a calculation of effective masses (r2SCAN on HSE06's structure, without spin-orbit coupling) predicts that orthorhombic RhPS [Pca21] has an abs(E_v↑ − E_v↓) of 0.00 eV.
a calculation of effective masses (r2SCAN on HSE06's structure, without spin-orbit coupling) gives double perovskite Ba2InTaO6 an abs(E_v↑ − E_v↓) of 0.00 eV.
a calculation of effective masses (r2SCAN on HSE06's structure, without spin-orbit coupling) predicts that tetragonal CuGaSi2As4 [I-42m] has an abs(E_v↑ − E_v↓) of 0.00 eV and a larger of mean m_e* and mean m_h* at the r²SCAN level of 0.30 m₀.